DFT results

crystal	space group	experimental value	functional	remark	ΔH_f [eV atom⁻¹]
GdZnAsO	R-3m	-	DFT-HSE06	doubtful: it includes the strain energy of another functional's geometry	-1.91
SnZnPAs	#24	-	rev-vdW-DF2	doubtful: it includes the strain energy of another functional's geometry	-0.16
AlAsO₄	#216	AlAsO4 (P3121): formation enthalpy -1431.1 kJ/mol (298.15 K)	OFR2	-	-1.87
Ga₂CuPd₃	#123	-	LAK	-	-0.42
CuKS	#63	-	DFT-HSE06	-	-0.84
BiAgKCl₆	#5	-	DFT-r2SCAN	-	-1.18
PbSr₂SiCl₂	#15	-	DFT-r2SCAN	-	-1.43
InPtTi	#194	-	DFT-r2SCAN	-	-0.66
HfNbB₂	#38	-	DFT-HSE06	-	-0.86
SnAg₂Sb	#225	-	DFT (LDA)	-	0.14
Mn₂MgNAs	#63	-	DFT-r2SCAN	doubtful: a missing or small moment may come from starting with too little spin, or none	-0.20
MgAu3B	Amm2	-	rev-vdW-DF2	doubtful: it includes the strain energy of another functional's geometry	0.08
CsRbLi4BiSb	Pmm2	-	DFT-r2SCAN	-	-0.66
WMo₂TaN₄	#38	-	DFT-HSE06	-	-0.48
Bi₄Sc₇Zr	#121	-	DFT-HSE06	-	-0.65
Cs3RbAu2As2	Pm	-	DFT-r2SCAN	-	-0.62